| Crystal | Space group | System | Method | Vacuum work function [eV] |
|---|---|---|---|---|
| (10-10) MnHfGe surface | No. 189 | 5.7 Å thick | DFT (PBEsol) | 3.81 |